DFT results

La<sub>3</sub>Tl (Pm-3m), -1.2% equibiaxial strain in (001) | DFT-LDA | density of states within about 0.2 eV of the Fermi level 1.409 states/eV per atom | mean Fermi velocity 2.713 10⁵ m/s
Fe<sub>2</sub>CoPt (Pmmm) | EAM (force field) | volume 11.9 Å³ per atom
GaAlB<sub>2</sub>N<sub>4</sub> (Pmm2) | DFT-LDA | hole mass (harmonic mean over directions) 0.916 m_e
Ga<sub>3</sub>Se<sub>2</sub>S, two-dimensional (2D) nanosheet | DFT (PBEsol) | mean electron mass 0.18 electron masses
GaSe, sheet | r2SCAN meta-GGA | electron affinity 3.58 eV
Al3Sb (I4/mmm) | DFT (PBEsol) | elastic constant C44 3.64 GPa
InScGaAlS<sub>6</sub> (R3) | DFT (PBEsol) | mean electron mass 0.49 electron masses
NiHfO<sub>3</sub> (R-3), cell parameters taken from NiTiO<sub>3</sub> | DFT (PBE) | mean distance to the nearest neighbour 1.975 Å | mean distance from the Hf site to its 6 nearest neighbours 2.058 Å
CsKAgScCl<sub>6</sub> (P4/nmm) | PET-MAD-S 1.6 (machine-learned potential) (remark: without LO-TO splitting) | top optical phonon 313 cm⁻¹
rutile SnO2 (P42/mnm), at 12 GPa | DFT (PBEsol) | mean electron mass 0.21 electron masses [expt.: SnO2 (P42/mnm) at ambient pressure: electron mass = 0.3 m_e (density-of-states)]
Ni<sub>9</sub>Pt<sub>2</sub>Pd (P4/mmm) | r2SCAN meta-GGA (remark: doubtful: it includes the strain energy of another functional's geometry) | energy of formation -0.05 eV per atom
CoAgAl<sub>2</sub> (P4/mmm), -2% equibiaxial strain in (001) | DFT (PBEsol) (remark: doubtful) | energy relative to the unstrained cell 4.156 meV/atom